DFT results

crystal, space group, system, theory, remark, result
Ru2ZnGe, "P4/mmm, tetragonal", "(110)-oriented surface, 6.3 Å film", r2SCAN, -, DOS near EF (about ±0.2 eV) 1.134 states/eV per atom
rhombohedral Bi, R-3m, "(0001) surface, 19.2 Å film", WC, doubtful, DOS near EF (about ±0.2 eV) 0.144 states/eV per atom
Cr2C, P-3m1, "(10-10) surface, 9.7 Å film", PBE, doubtful, DOS near EF (about ±0.2 eV) 0.896 states/eV per atom
RuCoGeSi, "P2_1, monoclinic", "(100)-oriented surface, 13.9 Å film", LDA, -, DOS near EF (about ±0.2 eV) 0.624 states/eV per atom; spin polarization near the Fermi level -7.33 %; largest local magnetic moment (spin contribution) 0.430 Bohr magnetons
InTe, -, "(110) slab, about 11 Å thick, with Ge for the outermost In", PBEsol, doubtful, DOS near EF (about ±0.2 eV) 0.419 states/eV per atom
Lu2AlGaB8, "Amm2, orthorhombic", "(010)-oriented surface, 13.8 Å film", r2SCAN, -, DOS near EF (about ±0.2 eV) 0.254 states/eV per atom
ZrSnSe4, "P2/m, monoclinic", "atomically thin sheet, 2 layers", LDA, -, DOS near EF (about ±0.2 eV) 0.277 states/eV per atom
PdCu3As2, "P-4m2, tetragonal", -, PW91, -, DOS near EF (about ±0.2 eV) 0.337 states/eV per atom